First-principles data

Calculations on the W<sub>Hf</sub>–Sn<sub>Hf</sub> center in m-HfO<sub>2</sub> (charge +1, spin 1/2, about C1 symmetry, nucleus: W with 7 O at 1.93 to 2.21 Å, part of the defect and with the most spin) with r2SCAN on HSE06 geometries (remark: transition-metal guests' couplings missed their lab check; the orbital term is left out, and may be large; the isotropic part lacks core polarization; in a test radical the isotropic part was over 25% off the all-electron value) yield an axial hyperfine parameter b for ¹⁸³W (with A∥ = a + 2b) of 33.9 MHz.
Calculations on F on O's site next to W on Hf's site in HfZrO4 (Pc) (polar orthorhombic phase, Hf and Zr in alternate (001) planes, charge 0, spin 3/2, on the O site with 2 Hf and 1 Zr at a mean 2.11 Å, about C1 symmetry, nucleus: W with 5 O at 2.04 to 2.16 Å and 1 F at 2.20 Å, part of the defect and with the most spin) with PBEsol on HSE06 geometries (remark: transition-metal guests' couplings missed their lab check; the orbital term is left out, and may be large; the isotropic part lacks core polarization) yield an axial hyperfine parameter b for ¹⁸³W (with A∥ = a + 2b) of 3.00 MHz.